| Compound | Space group | Method | Remark | Formation energy referenced to the Fm-3m phases of Sr2AlTaO6 and Ca2AlTaO6 [meV atom⁻¹] |
|---|---|---|---|---|
| SrCaAlTaO6 | F-43m | LDA | doubtful: the cell and its end members may not have kept one structure | 3.358 |